Calculated properties

According to a mean-field microkinetic model on r2SCAN+rVV10//rev-vdW-DF2 (worse than guessing on published processes), thermal Ir ALD on Ir(111) with [Ir(hfac)(CO)2] as precursor and HCHO as co-reactant (doses: 10 Pa for 2 s then 100 Pa for 10 s, with 5 s purges, hfac: hexafluoroacetylacetonate) (remark: this model missed its lab check; the model has no sink for the precursor's carbon, so any that stays limits growth; no growth of Ir, with solid C favoured; that may be false, as this functional puts deposition too far uphill; a gap in growth may be false, as a full layer can jam in the model) has a net Ir growth per cycle (400 °C) of 0.0098 atoms/nm².